Simulation summary

Ag (111) (Fm-3m)/FeSi2 (110) (Cmce) junction, fit 2 by r2SCAN+rVV10 (remark: this method failed a lab check: work of separation) → work of separation (WoS) 2.29 J/m2
BaCO3 (001) (Pnma)/Ba2TiSi2O8 (110) (P4bm) junction, fit 2 by r2SCAN+rVV10 → shortest nearest-neighbor distance across the interface 2.01 Å
LaGaO3 (001) (Pnma)/CaMnO3 (001) (Pnma) junction by r2SCAN+rVV10 → work of separation (WoS) 3.25 J/m2, shortest nearest-neighbor distance across the interface 1.88 Å, interface dipole barrier 0.453 eV
ReO3-type ScF3 by a fit to the RPA's screening (on r2SCAN's bands) → inverse screening length μ 1.34 Å⁻¹
Pt on In2AsP (110) by r2SCAN with HSE06 band edges (remark: this method failed a lab check: a barrier's change between two contacts on one III–V crystal; this method failed a lab check: a barrier's change between two nitrides or other such compounds on Si or Ge) → electron Schottky barrier 0.0371 eV, hole Schottky barrier 0.714 eV
NaCl (100) (Fm-3m) grown on Ag2ZnSnS4 (110) (I-42m), fit 2 by r2SCAN+rVV10 with HSE06 band edges → E_v(NaCl) - E_v(Ag2ZnSnS4) -2.03 eV, E_c(NaCl) - E_c(Ag2ZnSnS4) 3.33 eV
film of WN (10-10) (P-6m2) on TiO2 (100) (P42/mnm) by r2SCAN+rVV10 with HSE06 band edges (remark: this method failed a lab check: a barrier's change between two metals on one substrate) → electron Schottky barrier 0.498 eV, hole Schottky barrier 2.88 eV
Ni (001)/rock salt-type CaO (001) by r2SCAN+rVV10 → interfacial distance 2.35 Å
Ba3P2O8 (0001) (R-3m) grown on BiNbO4 (010) (Pnna) by r2SCAN+rVV10 with HSE06 band edges → E_v(Ba3P2O8) - E_v(BiNbO4) -0.473 eV, E_c(Ba3P2O8) - E_c(BiNbO4) 2.44 eV
GaP (110) (F-43m)/HgCdTe2 (100) (P-4m2) [zincblende (110)] junction by r2SCAN+rVV10 → work of separation (WoS) 0.637 J/m2, shortest nearest-neighbor distance across the interface 2.42 Å, interface dipole barrier 0.403 eV
P21/m TiS3(001) on P42/mnm SnO2(101), fit 3 by r2SCAN+rVV10 → work of separation (WoS) 0.416 J/m2, shortest nearest-neighbor distance across the interface 2.82 Å, interface dipole barrier -0.629 eV
Au (111) (Fm-3m)/Ba2ZnSb2 (010) (Ibam) junction by r2SCAN+rVV10 → shortest nearest-neighbor distance across the interface 2.73 Å, interface dipole barrier 2.74 eV